DFT results

When ordered Hf0.875Zr0.125O2 in #119 is calculated with r²SCAN, the theoretical density is 9.94 g/cm^3, the signed distance to the hull of all other phases (positive above) is 45 meV per atom and the cohesive energy per atom is 7.74 eV/atom.
When ErAu3 in #59 is calculated with r²SCAN, the theoretical density is 16.32 g/cm^3, the signed distance to the hull of all other phases (positive above) is -19 meV per atom and the density of states at the Fermi level is 0.31 per eV per atom.
We ran r²SCAN on Ti4In2GaC2 in #194 and found that its theoretical density is 6.24 g/cm^3, its signed distance to the hull of all other phases (positive above) is 56 meV per atom, its cohesive energy per atom is 5.30 eV/atom and its density of states at the Fermi level is 0.48 per eV per atom.
We ran r²SCAN on Fe3Co2Al3 in #160 and found that its theoretical density is 6.58 g/cm^3, its signed distance to the hull of all other phases (positive above) is 112 meV per atom, its cohesive energy per atom is 4.53 eV/atom and its density of states at the Fermi level is 0.31 per eV per atom.